Simulation summary

With GGA-PBEsol, we obtain for Ca4Ni4Pb [C2/m, No. 12] an energy of formation of -0.18 eV per atom.